DFT results

WIrRh2 [Amm2] by DFT-HSE06 → density of electronic states g(E) within roughly 0.4 eV on either side of the Fermi level 0.501 states/eV per atom
Cu₃Ni₄Co [#10], Cu_{Co}× defect, 32-atom cell by DFT-HSE06 → density of electronic states g(E) within roughly 0.4 eV on either side of the Fermi level 0.252 states/eV per atom, spin polarization near EF -16.45 %, net spin magnetization integrated over the cell 18.99 μB, highest spin magnetic moment among all atomic sites 2.282 μB
In₂Ni₉Sc [#166] by DFT-PBEsol → density of electronic states g(E) within roughly 0.4 eV on either side of the Fermi level 1.125 states/eV per atom, spin polarization near EF -20.09 %, highest spin magnetic moment among all atomic sites 0.297 μB
V₂WO₆ [#136], Mn_{V} defect, 1 in 8 by DFT-HSE06 → density of electronic states g(E) within roughly 0.4 eV on either side of the Fermi level 0.044 states/eV per atom, spin polarization near EF 100 %, net spin magnetization integrated over the cell 18 μB, highest spin magnetic moment among all atomic sites 3.817 μB
Nb₃TiZr₂N₆ [#156], Ti_{Nb}× defect (site 2 of 3), 48-atom cell by optB88-vdW → density of electronic states g(E) within roughly 0.4 eV on either side of the Fermi level 0.381 states/eV per atom
ordered Sn₀.₂₅Ge₀.₇₅ [#122], V_{Sn}× defect, 32-atom cell by r2SCAN+SOC → density of electronic states g(E) within roughly 0.4 eV on either side of the Fermi level 0.191 states/eV per atom
Bi₂In₂CuAg [#22] by DFT-HSE06 → density of electronic states g(E) within roughly 0.4 eV on either side of the Fermi level 0.332 states/eV per atom
TaCs₂Br₂I₄ [#12] by DFT-PBEsol → density of electronic states g(E) within roughly 0.4 eV on either side of the Fermi level 0.713 states/eV per atom
Ag4Zn [C2/m] by DFT-r2SCAN → density of electronic states g(E) within roughly 0.4 eV on either side of the Fermi level 0.261 states/eV per atom
Ba3Sc2BiO9 [P-3m1], neutral C interstitial, 30-atom cell by DFT-PBEsol → density of electronic states g(E) within roughly 0.4 eV on either side of the Fermi level 0.000 states/eV per atom
ordered PtSe₁.₅Te₀.₅ [#6] by MS0 → density of electronic states g(E) within roughly 0.4 eV on either side of the Fermi level 0.278 states/eV per atom
Fe4Co3NiB4 [Amm2], neutral B vacancy, 36-atom cell by BEEF-vdW → density of electronic states g(E) within roughly 0.4 eV on either side of the Fermi level 0.869 states/eV per atom, spin polarization near EF -40.36 %, net spin magnetization integrated over the cell 35.15 μB, highest spin magnetic moment among all atomic sites 2.292 μB
Al₂Pd₂La [#129], Pd_{Al}× defect (4-fold site), 30-atom cell by BEEF-vdW → density of electronic states g(E) within roughly 0.4 eV on either side of the Fermi level 0.704 states/eV per atom
Cu₂Ti(010) surface [#63], 6.8 Å film by DFT-r2SCAN → density of electronic states g(E) within roughly 0.4 eV on either side of the Fermi level 0.676 states/eV per atom
FeAl5 [I4/mcm], In substituting for Al (2-fold site), 1 in 40 by HISS → density of electronic states g(E) within roughly 0.4 eV on either side of the Fermi level 0.354 states/eV per atom
CrFe8Ge3 [C2], close pair by DFT-PBEsol → density of electronic states g(E) within roughly 0.4 eV on either side of the Fermi level 0.960 states/eV per atom, spin polarization near EF -9.68 %, net spin magnetization integrated over the cell 32.56 μB, highest spin magnetic moment among all atomic sites 2.132 μB, E_int of the pair (< 0 for attraction) -0.047 eV
Bi₂Pd₉Pt [#123], Zn_{Pd} defect (site 2 of 4), 1 in 18 by DFT-HSE06 → density of electronic states g(E) within roughly 0.4 eV on either side of the Fermi level 0.395 states/eV per atom
ordered Ba₀.₅Sr₀.₅Mg₂ [#216], V_{Ba}× defect, 24-atom cell by DFT-HSE06 → density of electronic states g(E) within roughly 0.4 eV on either side of the Fermi level 0.725 states/eV per atom
Ru₆Ge₂Si [#189] by DFT-r2SCAN → density of electronic states g(E) within roughly 0.4 eV on either side of the Fermi level 1.153 states/eV per atom
Al₁₇ZrB₃₆ [#166] by MS2 → density of electronic states g(E) within roughly 0.4 eV on either side of the Fermi level 0.107 states/eV per atom
Al₂FeB₂ [#127], Bᵢ× defect, 40-atom cell by DFT-r2SCAN → density of electronic states g(E) within roughly 0.4 eV on either side of the Fermi level 0.220 states/eV per atom, spin polarization near EF 7.28 %, net spin magnetization integrated over the cell 4.128 μB, highest spin magnetic moment among all atomic sites 0.908 μB
Ni₂ZrSi₂ [#139] by MS1 → density of electronic states g(E) within roughly 0.4 eV on either side of the Fermi level 0.592 states/eV per atom
Ag₃Au₂Mg₄ [#164], Mg_{Ag}× defect (8-fold site), 36-atom cell by rMS-RPBEl → density of electronic states g(E) within roughly 0.4 eV on either side of the Fermi level 0.265 states/eV per atom
Ca2BiAs [P4/mmm], Sn substituting for Bi, 1 in 8 by optB88-vdW → density of electronic states g(E) within roughly 0.4 eV on either side of the Fermi level 0.448 states/eV per atom